## tetragonal Ti<sub>4</sub>MoRu<sub>3</sub> in P4/mmm, No. 123
r²SCAN results
V/N: 14.7 Å³ per atom